PBE0-D3(BJ) run on gaseous Ca(iPr-amd)2, iPr-amd: N,N'-diisopropylacetamidinato finished: distance from the central Ca to the ligand N atom = 2.322 angstrom, IAO atomic charge at the Ca centre = 1.74 e, q(Ca) of the central atom from Bader analysis = 1.60 e